DFT results

Q: What does DFT-PBEsol give for ordered V3Al0.5Ga0.5 [Pm-3] (on the lattice of V6AlSn)?
A: The N(E) within ~0.2 eV of EF is 1.846 states/eV per atom, the spin polarization near EF is -2.77 % and the max. atomic spin moment ms is 0.188 Bohr magnetons.

Q: What does TPSS give for NbPt [P4/mmm]?
A: The N(E) within ~0.2 eV of EF is 0.597 states/eV per atom and the ⟨vF⟩ is 6.160 10⁵ m/s.

Q: What does SCAN give for L12 PtNi3 (+2% biaxial strain in the (110) plane, other dimensions held)?
A: The N(E) within ~0.2 eV of EF is 1.209 states/eV per atom, the ⟨vF⟩ is 2.806 10⁵ m/s, the spin polarization near EF is -74.06 % and the max. atomic spin moment ms is 0.935 Bohr magnetons.

Q: What does DFT-HSE06 give for RuCu2Ti [F-43m]?
A: The N(E) within ~0.2 eV of EF is 0.209 states/eV per atom and the ⟨vF⟩ is 4.928 10⁵ m/s.

Q: What does LAK give for Pd7Cu [Fm-3m] (remark: doubtful)?
A: The N(E) within ~0.2 eV of EF is 1.603 states/eV per atom.

Q: What does DFT (LDA) give for Cu3AuZn4 [P4/mmm] (on the lattice of Pt3AuZn4)?
A: The N(E) within ~0.2 eV of EF is 0.260 states/eV per atom.

Task: estimate the DFT-PBEsol result for Ga2Al3P3Sb2 [R3m] (on the lattice of Ga2Al3P3As2).
Answer: N(E) within ~0.2 eV of EF 0.075 states/eV per atom

Q: What does DFT (LDA) give for NbMo [Cmmm]?
A: The N(E) within ~0.2 eV of EF is 0.598 states/eV per atom, the ⟨vF⟩ is 8.069 10⁵ m/s and the ΔE relative to the CsCl-type structure is 44.61 meV/atom.

Q: What does rev-vdW-DF2 give for TaTi3C2N2 [I4/mmm]?
A: The N(E) within ~0.2 eV of EF is 0.359 states/eV per atom.

Q: What does DFT-HSE06 give for NbCuSn [P6_3/mmc]?
A: The N(E) within ~0.2 eV of EF is 0.690 states/eV per atom.

Q: What does HSEsol give for La2Rh3Ge [R-3m] (-4.5% biaxial strain in the (0001) plane)?
A: The N(E) within ~0.2 eV of EF is 0.425 states/eV per atom, the E_strained − E_unstrained is 54.64 meV/atom and the ⟨σ∥⟩ (tension positive) is -11.75 GPa.

Task: estimate the DFT-r2SCAN result for TiW3 [P4/mmm].
Answer: N(E) within ~0.2 eV of EF 0.884 states/eV per atom and ⟨vF⟩ 5.032 10⁵ m/s

Task: estimate the DFT-PBEsol result for AuAgIn4 [P4/mmm].
Answer: N(E) within ~0.2 eV of EF 0.353 states/eV per atom

Task: estimate the DFT-HSE06 result for ZnGe [C2/m].
Answer: N(E) within ~0.2 eV of EF 0.177 states/eV per atom and ⟨vF⟩ 9.377 10⁵ m/s

Task: estimate the DFT-HSE06 result for AuCu2In [I-4m2].
Answer: N(E) within ~0.2 eV of EF 0.258 states/eV per atom and ⟨vF⟩ 12.38 10⁵ m/s

Task: estimate the r2SCAN+SOC result for Ta6MoRh [Cmmm].
Answer: N(E) within ~0.2 eV of EF 0.668 states/eV per atom

Task: estimate the TM result for MoPtNi2 [I4/mmm].
Answer: N(E) within ~0.2 eV of EF 0.803 states/eV per atom and ⟨vF⟩ 3.427 10⁵ m/s

Q: What does GFN1-xTB (tight binding) give for Si3C [Pmn2_1] (-0.5% biaxial strain in the (100) plane)?
A: The N(E) within ~0.2 eV of EF is 0.044 states/eV per atom, the E_strained − E_unstrained is 0.611 meV/atom and the ⟨σ∥⟩ (tension positive) is -1.337 GPa.

Task: estimate the OFR2 result for NdNi4Ag [F-43m].
Answer: N(E) within ~0.2 eV of EF 1.066 states/eV per atom, spin polarization near EF 30.17 % and max. atomic spin moment ms 2.357 Bohr magnetons

Task: estimate the vdW-DF-C09 result for Hf2V3Ag [R-3m].
Answer: N(E) within ~0.2 eV of EF 1.110 states/eV per atom

Task: estimate the rSCAN result for Ta3W2Ti [P4/mmm].
Answer: N(E) within ~0.2 eV of EF 1.089 states/eV per atom

Task: estimate the DFT-r2SCAN result for VW [Fd-3m] (+1.5% biaxial strain in the (111) plane, other dimensions held).
Answer: N(E) within ~0.2 eV of EF 0.952 states/eV per atom, ⟨vF⟩ 4.857 10⁵ m/s, E_strained − E_unstrained 11.02 meV/atom and ⟨σ∥⟩ (tension positive) 7.630 GPa

Q: What does DFT (LDA) give for InHgBi2As2 [Pm]?
A: The N(E) within ~0.2 eV of EF is 0.420 states/eV per atom.

Task: estimate the DFT-HSE06 result for RuAgZnSn [F-43m].
Answer: N(E) within ~0.2 eV of EF 0.463 states/eV per atom and ⟨vF⟩ 7.088 10⁵ m/s

Q: What does HISS give for CuGaW2O6 [R3] (+1.6% biaxial strain in the (0001) plane)?
A: The N(E) within ~0.2 eV of EF is 0.390 states/eV per atom, the E_strained − E_unstrained is 5.168 meV/atom and the ⟨σ∥⟩ (tension positive) is 4.724 GPa.

Q: What does HSE12 give for Ti2Cr [Cmcm] (at 8 GPa)?
A: The N(E) within ~0.2 eV of EF is 0.721 states/eV per atom.

Q: What does vdW-DF-cx give for Ni3InSn2 [P6/mmm] (-1.5% biaxial strain in the (0001) plane)?
A: The N(E) within ~0.2 eV of EF is 0.410 states/eV per atom, the E_strained − E_unstrained is 5.686 meV/atom and the ⟨σ∥⟩ (tension positive) is -3.904 GPa.

Task: estimate the rSCAN result for Ta2V3Ni [R-3m].
Answer: N(E) within ~0.2 eV of EF 1.082 states/eV per atom

Q: What does DFT-HSE06 give for Ti3Te [Cmcm]?
A: The N(E) within ~0.2 eV of EF is 0.395 states/eV per atom.

As measured, MnPt3 (Pm-3m) has an ordered moment of 3.64 μB (Cu3Au type, for Mn, ordered state).
Q: What does DFT-HSE06 give for L12 MnPt3?
A: The N(E) within ~0.2 eV of EF is 0.454 states/eV per atom, the spin polarization near EF is 18.18 % and the max. atomic spin moment ms is 4.264 Bohr magnetons.

Q: What does optB88-vdW give for TiNbVW [F-43m] (+1.5% biaxial strain in the (001) plane, other dimensions held)?
A: The N(E) within ~0.2 eV of EF is 1.766 states/eV per atom, the ⟨vF⟩ is 3.636 10⁵ m/s, the E_strained − E_unstrained is 9.865 meV/atom and the ⟨σ∥⟩ (tension positive) is 5.731 GPa.

Task: estimate the DFT (LDA) result for CoSi [C2/m].
Answer: N(E) within ~0.2 eV of EF 0.369 states/eV per atom, ⟨vF⟩ 2.394 10⁵ m/s and total energy with respect to the P213 structure 95.84 meV/atom